monoclinic HfO2 in P21/c, C on O's site next to Ca on Hf's site, charge 0, spin 1, on the O site with 3 Hf at a mean 2.08 Å, about C1 symmetry, nucleus: O with 1 C at 1.33 Å, 2 Hf at 2.11 to 2.80 Å and 1 Ca at 2.25 Å, 1.33 Å from the atom with the most spin by HSE => isotropic part of the ¹⁷O hyperfine tensor -12.8 MHz, ¹⁷O dipolar hyperfine coupling T (A∥ = a_iso + 2T) 11.7 MHz, C_Q(¹⁷O) -6.23 MHz, quadrupole asymmetry parameter 0.22, spin density integrated over the atom's Voronoi cell 0.272 electrons, s-orbital spin population in the atom's PAW sphere 0.004 electrons
α-Al2O3 in R-3c, hafnium-lanthanum pair (Hf_Al–La_Al), charge +2, spin 1/2, about C1 symmetry, nucleus: O with 4 Al at 1.83 to 1.97 Å, 2.73 Å from the atom with the most spin by r2SCAN on HSE06 geometries (remark: in a test radical the isotropic part was over 25% off the all-electron value) => isotropic part of the ¹⁷O hyperfine tensor -5.42 MHz, ¹⁷O dipolar hyperfine coupling T (A∥ = a_iso + 2T) -5.72 MHz